crystal, space group, system, theory, computed band-gap energy [eV]
ordered Cd0.5Zn0.5F2, Cmmm, uniaxial strain ∥ [100]: -2%, GW (G₀W₀@PBE), 6.02